When the prereaction complex for gas-phase formation of Sn(CH$_{3}$CH$_{2}$O)Cl$_{3}$ and HCl from SnCl$_{4}$ and CH$_{3}$CH$_{2}$OH by protonolysis (multiplicity: singlet) is calculated with ωB97X-D3(BJ), the interatomic distance R(Sn-Cl) for the bond cleaved during the reaction is 2.31 Å, the MBO(Sn–Cl) for the bond broken during the reaction is 0.96, the interatomic distance R(H-O) for the bond cleaved during the reaction is 0.97 Å, the MBO(H–O) for the bond broken during the reaction is 0.94, the Sn-O bond distance (bond that forms during the reaction) is 2.36 Å and the bond order (Mayer) of the Sn–O bond formed on going from reactants to products is 0.28. When the reactant complex (RC) for the ligand-exchange reaction SnCl$_{2}$ + Ga(CH$_{3}$)$_{3}$ → Sn(CH$_{3}$)Cl + Ga(CH$_{3}$)$_{2}$Cl in the gas phase (multiplicity: singlet) is calculated with ωB97X-D3(BJ), the interatomic distance R(Sn-Cl) for the bond cleaved during the reaction is 2.35 Å, the MBO(Sn–Cl) for the bond broken during the reaction is 0.98, the interatomic distance R(Ga-C) for the bond cleaved during the reaction is 2.02 Å, the MBO(Ga–C) for the bond broken during the reaction is 0.86, the Sn-C bond distance (bond that forms during the reaction) is 2.85 Å and the bond order (Mayer) of the Sn–C bond formed on going from reactants to products is 0.23.